Computed values

Sc0.25V0.75Ni2Sn (Fm-3m), random alloy; r²SCAN; average scandium–nickel nearest-neighbour (NN) separation: 2.75 Å; average vanadium–nickel nearest-neighbour (NN) separation: 2.60 Å
Pb0.629Cd0.371Se (Fm-3m, #225), random solid solution; r2SCAN+rVV10; average lead–selenium nearest-neighbour (NN) separation: 3.04 Å; average cadmium–selenium nearest-neighbour (NN) separation: 2.89 Å
In0.875Rh0.125N (P63mc, #186), random solid solution; r²SCAN; average indium–nitrogen nearest-neighbour (NN) separation: 2.17 Å; average rhodium–nitrogen nearest-neighbour (NN) separation: 2.03 Å
Sb1.25Rh0.75Te3 (R-3m, #166), random solid solution; r2SCAN+rVV10; average antimony–tellurium nearest-neighbour (NN) separation: 3.06 Å; average rhodium–tellurium nearest-neighbour (NN) separation: 2.72 Å